Computed values

According to DFT-HSE06, substitutional W on the Si site in zinc-blende Si₀.₅Ge₀.₅ (ordered alloy, lowest-energy configuration for each charge state) (remark: not checked against measurements) has a one third of the trace of the isotropic elastic dipole tensor, Tr(P)/3, in the 0 charge state (positive if the defect expands the lattice) of 3.9 eV.
According to HSE06//r2SCAN+rVV10, the removal of one surface atom as GaBr3(g) on initially bare GaN(101̄0) surface at HBr coverage of 4.1 nm⁻² (0.99 nm^2 surface supercell) (remark: not checked against measurements; an upper bound) has an E_rem, lowest value among the sites found, any ligands sourced from the surface of 8.07 eV.
According to HSE06 ΔSCF on r2SCAN+rVV10 geometries, a C atom (in C6H19AlHfN3O2; bonded to 3 H and N; one of 6 alike) of the adsorbed product of the step Al-O-H* + Hf(NMe2)4 → Al-O-Hf(NMe2)3* + HNMe2 (earlier: AlMe3 monomer binds at O-H and loses Me as CH4, then H2O replaces the grafted group's Me with OH, releasing CH4 (twice)) on OH-terminated α-cristobalite SiO₂(101) bearing 4.9 single Si–OH groups per square nanometer (areal coverage of 0.61 per square nanometer) (remark: not checked against measurements; the product may have lower forms) has a C 1s core-level shift (CLS) vs. C bonded to 3 H and N in gas-phase TDMAH, averaged over 8 such atoms of -0.04 eV.
At the r2SCAN with semicore states level, an In atom (bonded to 5 O at 2.07 to 2.22 Å) in amorphous ternary oxide containing indium and gallium in a mole ratio of 2 to 1 (quenched structure 3, no defects) (remark: such values missed their lab check, which had only other elements; a learned potential made the glass) shows a QCC C_Q for In-115 of -175 MHz.